crystal, symmetry, measured, method, r2SCAN high-frequency relative permittivity
ordered Rb₀.₅K₀.₅F, P6₃/mmc, -, r2SCAN meta-GGA, 2.02
InP₆N₁₁, C2/m, -, r2SCAN meta-GGA, 4.60
K₂CuGaAs₂, P4₂/m, -, r2SCAN meta-GGA, 7.00
SiO2, P212121, "SiO2 (α-quartz, P3121): electronic permittivity 2.4", r2SCAN meta-GGA, 2.14
LiBTeO₅, P2₁/c, -, r2SCAN meta-GGA, 3.52
Cd₃BeSe₄, P4̄3m, -, r2SCAN meta-GGA, 6.31
SrHfGe₂O₇, C2, -, r2SCAN meta-GGA, 3.38
Si₅As₆O₂₅, P1̄, -, r2SCAN meta-GGA, 2.75